[HSE06 on r2SCAN+rVV10 geometries] monolayer of NbOBr2 isostructural with NbOI2, structural relaxation initialized in a polar state (remark: not checked against measurements): in-plane 2D polarization = 127 pC/m, effective charge of a metal atom over its polar displacement = 9.6 e